Compound & Symmetry & Case & Functional & Remark & Result \\
\hline
rock-salt SiC & Fm$\bar{3}$m & - & rSCAN & - & electronic density of states near the Fermi level (within about 0.2 eV) 0.121 states/eV per atom \\
Ta2S5 & Pbam & - & WC & - & calculated electronic band gap 0.6 eV \\
VNbO$_{4}$ & Imm2 & - & revPBE & - & largest local spin magnetic moment μ$_{spin}$ 1.615 μB \\
In$_{6}$GaP$_{7}$ & R3m & - & PBEsol & - & directionally averaged hole effective mass (harmonic mean) 0.130 m_e \\
La$_{2}$CH$_{2}$ & I$\bar{4}$m2 & - & PBEsol & - & heat of formation -0.1 eV per atom \\
VFe$_{3}$N & P4/mmm & -0.5% biaxial strain in the (110) plane & LDA & doubtful & volume per atom 10 Å^3/atom \\
WGeSi & Fdd2 & - & PBEsol & - & heat of formation -0.1 eV per atom \\
GeSSe & P-3m1 & - & LDA & - & volume per atom 20 Å^3/atom \\
Pb3HfTi2O9 & P4/mmm & - & PBE & - & calculated minimum direct band gap 1.519 eV \\
Zn$_{4}$InGaO$_{7}$ & P6$_{3}$/mmc & - & PBEsol & doubtful: it includes the strain energy of another functional's geometry & heat of formation -1.6 eV per atom \\
GaAl$_{7}$N$_{8}$ & Pm & - & GLLB-SC & - & calculated minimum direct band gap 5.711 eV \\
Pb$_{2}$HfTiO$_{6}$ & P4mm & - & PBE & - & a 5.678 angstrom; c 4.353 angstrom; calculated density 8.716 g/cm³; average nearest-neighbor distance 2.051 angstrom \\
ZrSi & Fm$\bar{3}$m & on the lattice of ZrAs & LDA+SOC & - & electronic density of states near the Fermi level (within about 0.2 eV) 0.256 states/eV per atom; mean carrier speed at the Fermi energy 3.976 10⁵ m/s \\
antifluorite Sr$_{2}$Si & - & - & HSE06 & - & calculated electronic band gap 0.8 eV \\
Zn4SSe2Te & Pm & - & PBE & - & directionally averaged hole effective mass (harmonic mean) 0.244 m_e \\
TaWMoN$_{3}$ & P3m1 & +2% biaxial strain in the (0001) plane & PBE & - & volume per atom 11 Å^3/atom \\
Hf$_{2}$TaTiO$_{8}$ & P$\bar{4}$m2 & - & PBE & - & volume per atom 11 Å^3/atom \\
Cu4V3SbO8 & C2/m & - & PBE+U & - & calculated gap between occupied and unoccupied bands at the sampled k-points (may overestimate the band gap, reported as 0 below 0.1 eV) 1.36 eV \\
Co7PtPd6 & P4/mmm & at 16 GPa & PBE & - & calculated electronic band gap 0.0 eV \\
In$_{3}$Al$_{2}$GaSe$_{4}$Te$_{2}$ & - & nanosheet, +0.75% uniaxial strain along a shortest lattice vector & PBE0@PBE & - & calculated electronic band gap 3.0 eV \\
rhombohedral BiFeO3 & R3c & +0.75% biaxial strain in the (0001) plane & r²SCAN & doubtful & directionally averaged hole effective mass (harmonic mean) 1.430 m_e \\
zircon (ZrSiO$_{4}$) & - & +0.75% uniaxial strain along [001] & PBEsol & doubtful: the differences between the cells may be largely numerical noise or rounding & directionally averaged hole effective mass (harmonic mean) 2.268 m_e \\
Ti2CrCN2 & P-3m1 & - & PBEsol & - & a 2.990 angstrom; c 7.133 angstrom; calculated density 5.647 g/cm³; average nearest-neighbor distance 2.085 angstrom; shortest bond length from N to its first coordination sphere 2.053 angstrom; maximum first-shell bond length around nitrogen 2.114 angstrom \\
CaPd5 & P6/mmm & - & MACE-MPA-0 (machine-learned potential) & - & elastic stiffness constant C$_{44}$ 42.87 GPa; Poisson's ratio ν$_{H}$ in the Hill approximation 0.311; aggregate compressional wave velocity V$_{P}$ 4.381 km/s; polycrystalline transverse sound velocity 2.294 km/s; θ$_{D}$ from elastic constants 288.2 K \\